Calculated properties

the aqueous equilibrium [MoO3(OH)]⁻ + C9H7NO ⇌ [MoO3(C9H6NO)(H2O)]⁻ (ligand, in any protonation state: 8-hydroxyquinolinate) was studied in ωB97M-V/SMD//B3LYP-D4 with no outer waters (remark: not checked against measurements, and ωB97M-V/SMD's mean absolute error on binding constants is 8.1 log units), where its log K_eq at 25 °C equals -1.4 and its Δ_rG⦵(25 °C) equals 8.3 kJ mol⁻¹.

Within ωB97M-V/SMD//B3LYP-D4 with no outer waters, the aqueous-phase ligand exchange between [As(OH)3] and C2H4O2 yielding [As(C2H3O2)(OH)2] + H2O (ligand, in any protonation state: acetate) (remark: not checked against measurements, and ωB97M-V/SMD's mean absolute error on binding constants is 8.1 log units) is found to have a log K_eq at 25 °C of -2.8 and a Δ_rG⦵(25 °C) of 16.2 kJ mol⁻¹.